We ran r2SCAN+rVV10 on BaZr(BO<sub>3</sub>)<sub>2</sub> (P6<sub>3</sub>/m, no. 176) and found that its B<sub>0</sub> is 104 GPa. When Cs<sub>2</sub>MgFe(CN)<sub>6</sub> (Fm-3m, no. 225) (ISPIN = 1) is calculated with r2SCAN+rVV10, the B<sub>0</sub> is 58 GPa. We ran DFT-PBE on Sm<sub>2</sub>ZrN<sub>3</sub> (C2/m, no. 12) and found that its B<sub>0</sub> is 178 GPa. When BaCaAlF<sub>7</sub> (C2/m, no. 12) is calculated with DFT-r2SCAN, the B<sub>0</sub> is 68 GPa. When CoNiAl<sub>2</sub> (P4/mmm, no. 123) (ISPIN = 1) is calculated with DFT-r2SCAN, the B<sub>0</sub> is 187 GPa. When Pd<sub>7</sub>Ga (P-6m2, no. 187) is calculated with DFT-PBE, the B<sub>0</sub> is 163 GPa. We ran DFT-r2SCAN on LiOs<sub>2</sub> (P-3m1, no. 164) and found that its B<sub>0</sub> is 160 GPa. We ran DFT-r2SCAN on ZrAuAl (P6<sub>3</sub>/mmc, no. 194) and found that its B<sub>0</sub> is 137 GPa. When Hf<sub>4</sub>ZrO<sub>10</sub> (R-3m, no. 166) is calculated with DFT-r2SCAN, the B<sub>0</sub> is 268 GPa. When Ba<sub>2</sub>CuO<sub>2</sub>F<sub>2</sub> (I4/mmm, no. 139) is calculated with DFT-r2SCAN, the B<sub>0</sub> is 89 GPa. We ran DFT-r2SCAN on MgCu2Si2 (I4/mmm) and found that its B<sub>0</sub> is 110 GPa. We ran r2SCAN+U on Cs<sub>4</sub>Fe<sub>3</sub>I<sub>5</sub>O<sub>24</sub> (P2/m, no. 10) and found that its B<sub>0</sub> is 96 GPa.